Task: estimate the r²SCAN+D3(BJ) result for black P.
Answer: density of states within about 0.4 eV of the Fermi level 0.042 states/eV per atom

Q: What does WC give for MgTaPt6 (space group Cmmm)?
A: The density of states within about 0.4 eV of the Fermi level is 0.854 states/eV per atom.